DFT results

Bi-doped Si(001) in As ambient (Δμ_As = −0.06 eV); r2SCAN; surface energy 0.469 J/m²; clearing potential -0.972 eV; distance to a phase boundary 0.91 eV; segregation energy -1.96 eV
Bi in Ge(001) under −1.5% strain exposed to Sb at Δμ_Sb = −0.5 eV; LDA; surface energy 0.903 J/m²; clearing potential -0.665 eV; distance to a phase boundary 0.16 eV; segregation energy -1.91 eV
Si in Ge(001) at −3% strain under Sb at Δμ = −0.12 eV; r2SCAN; surface energy 0.362 J/m²; clearing potential -0.781 eV; mean surface stress -0.144 N/m; distance to a phase boundary 0.66 eV; segregation energy 0.0420 eV